Calculated properties

Q: What does rev-vdW-DF2 give for a neutral tantalum interstitial (Ta_i) in trigonal Pt2TaSSe5 in P3m1 (36-atom cell, from the pure elements) (remark: doubtful: it includes the strain energy of another functional's geometry)?
A: The energy of formation is 0.7 eV.

Task: estimate the MACE-MPA-0 (machine-learned potential) result for a neutral missing niobium atom (v_Nb) (next to 2 Cu, 10 Nb and 2 Ni) in tetragonal CuNiNb6 in I4/mmm (32-atom cell, from the pure elements).
Answer: energy of formation 2.3 eV

Q: What does PBEsol give for a neutral niobium interstitial (Nb_i) in trigonal NbZnF6 in P312 (24-atom cell, from the pure elements)?
A: The energy of formation is 1.1 eV.

Task: estimate the LDA result for a neutral Sb vacancy in SrPdSb in I41md (30-atom cell, from the pure elements) (remark: doubtful: it includes the strain energy of another functional's geometry).
Answer: energy of formation 3.2 eV

Q: What does PBEsol give for a neutral magnesium-on-cadmium antisite (Mg_Cd) in monoclinic ordered Mg0.5Cd0.25Zn0.25Te in Cm (32-atom cell, from the pure elements)?
A: The energy of formation is -0.9 eV.

Q: What does PBEsol give for a neutral palladium-on-zirconium antisite (Pd_Zr) (14-fold site) in orthorhombic Pd4Zr3P4 in Immm (33-atom cell, from the pure elements)?
A: The energy of formation is 3.0 eV.

Q: What does MS1 give for a neutral Zr vacancy (next to 3 Se and 3 Te) in HfZr2Se3Te3 in P3m1 (36-atom cell, from the pure elements) (remark: doubtful: it includes the strain energy of another functional's geometry)?
A: The energy of formation is 4.7 eV.

Q: What does r²SCAN give for a neutral C interstitial in Mg4Bi3 in I-43d (28-atom cell, Bi-rich)?
A: The energy of formation is 2.4 eV.

Task: estimate the PBEsol result for a neutral O interstitial in LaScZn2 in P4/mmm (32-atom cell, from the pure elements).
Answer: energy of formation -4.5 eV

Q: What does HSE06 give for a neutral hydrogen interstitial (H_i) in monoclinic Si8CGe7 in Cm (32-atom cell, from the pure elements) (remark: doubtful: it includes the strain energy of another functional's geometry)?
A: The energy of formation is 1.5 eV.

Q: What does HSE06 give for a neutral missing oxygen atom (v_O) (next to 1 Cd, 1 Ga and 2 In) in monoclinic GaInCdO4 in Cm (28-atom cell, from the pure elements) (remark: doubtful: it includes the strain energy of another functional's geometry)?
A: The energy of formation is 3.1 eV.

Task: estimate the PET-OMat-S (machine-learned potential) result for a neutral cobalt-on-nickel antisite (Co_Ni) in orthorhombic NiCoTi2Si2 in Pmc2_1 (24-atom cell, from the pure elements).
Answer: energy of formation 0.0 eV

Task: estimate the HSE06 result for a neutral nitrogen interstitial (N_i) in tetragonal Sr5Ge2Si in I4/mcm (32-atom cell, from the pure elements) (remark: doubtful: it includes the strain energy of another functional's geometry).
Answer: energy of formation -0.5 eV

Task: estimate the r2SCAN+rVV10 result for a neutral Cl vacancy (site 2 of 2) in CaInCl3 in Cmcm (30-atom cell, from the pure elements).
Answer: energy of formation 4.4 eV

Q: What does HSE06 give for a neutral titanium interstitial (Ti_i) in orthorhombic TiHfSi in Pnma (24-atom cell, from the pure elements) (remark: doubtful: it includes the strain energy of another functional's geometry)?
A: The energy of formation is 5.0 eV.

Q: What does PBEsol give for a neutral missing rhodium atom (v_Rh) (5-fold site) in tetragonal Al2Rh2Ca in P4/nmm (30-atom cell, from the pure elements)?
A: The energy of formation is 1.9 eV.

Q: What does HSE06 give for a neutral missing scandium atom (v_Sc) in tetragonal Al4FeSc2Si2 in I4/mmm (36-atom cell, from the pure elements) (remark: doubtful: it includes the strain energy of another functional's geometry)?
A: The energy of formation is 3.6 eV.

Task: estimate the PBEsol result for a neutral platinum-on-rhodium antisite (Pt_Rh) in tetragonal Pt4RhTa5 in P4/mmm (40-atom cell, from the pure elements).
Answer: energy of formation -0.5 eV

Q: What does r²SCAN give for a neutral sulfur interstitial (S_i) in trigonal ZnBaS2O8 in P-3 (36-atom cell, from the pure elements)?
A: The energy of formation is 3.6 eV.

Task: estimate the HSE06 result for a neutral phosphorus-on-germanium antisite (P_Ge) in tetragonal magnesium germanium diphosphide in P-4m2 (32-atom cell, from the pure elements) (remark: doubtful: it includes the strain energy of another functional's geometry).
Answer: energy of formation 1.4 eV

Task: estimate the rVV10 result for a neutral selenium-on-tin antisite (Se_Sn) (site 2 of 2) in triclinic Sn3Ta2Se10 in P-1 (30-atom cell, from the pure elements).
Answer: energy of formation 1.4 eV

Q: What does PET-MAD-S 1.6 (machine-learned potential) give for a neutral Ge-on-Cu antisite (site 1 of 3) in Cu5Ge in Cmmm (36-atom cell, Ge-rich)?
A: The energy of formation is 1.1 eV.

Task: estimate the HSE06 result for a neutral As-on-Al antisite (site 2 of 2) in In2Al3P2As3 in C2 (30-atom cell, from the pure elements).
Answer: energy of formation 2.9 eV

Q: What does MS-B86bl give for a neutral hafnium-on-vanadium antisite (Hf_V) in cubic ordered Hf0.5Zr0.5V2 in F-43m (24-atom cell, from the pure elements) (remark: doubtful: it includes the strain energy of another functional's geometry)?
A: The energy of formation is 0.6 eV.